Calculations on perovskite calcium hafnium sulfide with r²SCAN yield a highest longitudinal-optic (LO) polar mode frequency of 387 cm-1.
With r²SCAN and r²SCAN+rVV10, we obtain for Tl4PbI6 (space group Pbam) a highest longitudinal-optic (LO) polar mode frequency of 113 cm-1.
With r²SCAN and r²SCAN+rVV10, we obtain for Au1 Cd1 Cs1 S2 (space group Cmme, no. 67) a highest longitudinal-optic (LO) polar mode frequency of 342 cm-1.
With r²SCAN+rVV10 and HSE06, we obtain for C16H14FeN6S4 (space group P-1) a highest longitudinal-optic (LO) polar mode frequency of 3347 cm-1.
With r²SCAN and r²SCAN+rVV10, we obtain for Hg2PCl2 (space group C2/m) a highest longitudinal-optic (LO) polar mode frequency of 361 cm-1.
With r²SCAN, we obtain for Ca2 S1 Se1 (space group R-3m, no. 166) a highest longitudinal-optic (LO) polar mode frequency of 318 cm-1.
With r²SCAN, we obtain for AgZrO(AsO4) (space group C2/c) (remark: has imaginary modes) a highest longitudinal-optic (LO) polar mode frequency of 899 cm-1.
With r²SCAN and HSE06, we obtain for Cr2 S4 V1 (space group Cm, no. 8) a highest longitudinal-optic (LO) polar mode frequency of 391 cm-1.